First-principles data

InGaZnO4 (amorphous, low density, 4.75 g/cm³), In atom (with a share of the trapped electrons; neighbours O at 2.17 and 2.22 Å; nearest metal Zn at 3.21 Å; 3.54 Å from the defect) at interstitial H (charge -1; as a hydroxyl; nearest metals Ga at 2.4 Å, Ga at 2.5 Å, Zn at 2.5 Å, Zn at 3.2 Å and In at 3.4 Å) | r²SCAN (remark: a learned potential made the glass; metals trap two of the electrons, and in HSE06 such forms are almost never as stable as charge +1; includes a lasting rearrangement of the glass) | gain of s electrons in the atom's sphere (relative to the same atom without the defect): 0.37